r2SCAN+rVV10 run on bare Ru(0001) surface, surface Ru atom (bonded to H and 9 Ru, and to S of the adsorbate; 0.1 Å above the adsorbate-free surface's top heavy atom) beside reacted BuSH (split into C4H9S (on Ru) and H (on Ru)), coverage = 0.99/nm2 (remark: other products may be lower) finished: bond length Ru-H = 1.83 Å, shortest bond length Ru-Ru = 2.61 Å, longest bond length Ru-Ru = 2.79 Å, bond length Ru-S (to the adsorbate) = 2.29 Å